Computed values

Formula	System	Method	Remark	⁷¹Ga C_Q [MHz]
InGaZnO4 (amorphous)	Ga atom (bonded to 4 O; 2.39 Å from the defect) at interstitial H (charge -1; as a hydroxyl; nearest metals Ga at 2.3 Å, Ga at 2.4 Å, Ga at 2.7 Å, Zn at 2.7 Å and Zn at 2.7 Å)	HSE06 on r²SCAN geometries	such values missed their lab check; a learned potential made the glass; the structure isn't a minimum in HSE06; it may ionize in a larger cell; metals trap two of the electrons, and in HSE06 such forms are almost never as stable as charge +1; includes a lasting rearrangement of the glass	-15.2